Computed values

thallium copper tantalum sulfide TlCu$_{2}$TaS$_{4}$ in Ama2 / PBEsol / hole effective mass (harmonic mean over directions) 1.053 m_e